Calculated properties

L10 NiPt was studied in r²SCAN with spin-orbit coupling, self-consistent, where its MCA constant K from self-consistent r2SCAN calculations equals 3.27 MJ/m³ and its self-consistent r2SCAN magnetic anisotropy energy per magnetic atom equals 0.535 meV. Within r2SCAN, Bi12 O20 Sn1 [I23] is found to have a net magnetization of 0.00 μ_B/atom. Fe1 Ir3 [Pm-3m] was studied in r2SCAN, where its net magnetization equals 0.00 μ_B/atom. The (11-20) surface of Sc3Cu2Ga [P-3m1] was studied in r2SCAN, where its work function φ equals 3.81 eV. Within r2SCAN, Fe7 N2 Sn1 [P4/mmm] is found to have a formation energy from the elements of 0.02 eV per atom. Li1 O4 P1 Sr1 [P61] was studied in SCAN, where its formation energy from the elements equals -2.96 eV per atom. BaSbF5 [Pbcm] was studied in r2SCAN, where its net magnetization equals 0.00 μ_B/atom. Within AFQMC on cohesion (with the RPA's size correction), hexagonal Li3P [P63/mmc] is found to have an E_coh (AFQMC) of 2.92 eV per atom and a ratio of the correlation contribution to the total cohesive energy of 39.3 %. Within r²SCAN+U+rVV10, Cu6 Mn9 O20 [Cm] (remark: the magnetic order is undecided) is found to have a maximum local magnetic moment of 3.44 μ_B, a saturation magnetisation μ_0M_s of 0.94 T, a Fermi-level spin polarization magnitude of 100 % and an energy of the lowest non-ferromagnetic order relative to the ferromagnetic state of -11 meV per magnetic atom. Within r²SCAN+rVV10, Cl4 Ho1 Na1 [P-1] is found to have a D_calc of 3.79 g/cm³ and a signed distance to the hull of all other phases (positive above) of -5 meV/atom. Within r²SCAN+U, Ni1 O4 V1 [C2/m] is found to have a shear modulus of elasticity of 56 GPa and a Young's modulus of 147 GPa. The (10-10) surface of Ca5Ir3O12 [P-62m] was studied in r2SCAN, where its work function φ equals 5.16 eV.